DFT results

## Cu (Fm-3m), F-P pair (F on Cu's site and P on Cu's site), 108-site supercell, 3.05 Å apart, on lattice sites 2.53 Å apart, sharing no host neighbours
PBEsol on rescaled r2SCAN geometries results
remark: the same calculation in r2SCAN missed its lab check on indium's pairs in Cu and Ag
binding energy E_b (positive values indicate an attractive interaction): 0.269 eV